Simulation summary

Eu5Pb3 in I4/mcm by DFT-r2SCAN => states at the Fermi level 1.47 per eV per atom